Computed values

Zn₂SO (#8), sheared by +4.5% between the [001] and [100] axes | WC | mean electron mass 0.16 electron masses
thenardite (disodium sulfate) (#70), (001) in-plane biaxial strain of +4.5% | r²SCAN | mean electron mass 0.53 electron masses
Rb2AgSbCl6 (Fm-3m), +1.2% biaxial strain in the (111) plane | LDA | mean electron mass 0.35 electron masses
Pb2ZrTiO6 (P4/mmm) | PBEsol (remark: doubtful) | mean electron mass 0.27 electron masses
LiBeAs (#129), +2% [100] uniaxial strain | LDA | mean electron mass 0.32 electron masses
Sc₂GaAlO₆ (#187), uniaxial ε_[0001] = +1.6%, ε_⊥ = 0 | PBE | mean electron mass 0.55 electron masses
ScHO₂ (#36) | r2SCAN+D3(BJ) (remark: doubtful) | mean electron mass 1.72 electron masses
Ge₄SSe₂Te (#8) | r²SCAN | mean electron mass 0.25 electron masses
Ga₂InP₃ (#156) | PBEsol | mean electron mass 0.09 electron masses
LaTeF (#129) | PBEsol | mean electron mass 0.41 electron masses
anti-CdCl2-type dicesium oxide (#166), 2 GPa | r²SCAN | mean electron mass 0.36 electron masses
ZrPtS₂Se₂, two-dimensional structure, in-plane strain: +0.75%, biaxial | PBEsol | mean electron mass 0.41 electron masses